Q: What does DFT-r2SCAN give for an O atom (bonded to 3 Ga; 3.92 Å from the defect) at interstitial H (charge +1; as a hydroxyl; nearest metals Ga at 2.4 Å, Ga at 2.4 Å, Ga at 2.8 Å, Ga at 3.0 Å and Ga at 3.1 Å) in Ga-Zn-O in the amorphous phase (Ga:Zn at. ratio 5:1) (remark: such values missed their lab check; a learned potential made the glass)?
A: The NQCC C_Q for ¹⁷O is 5.56 MHz and the asymmetry parameter η of the electric field gradient tensor is 0.32.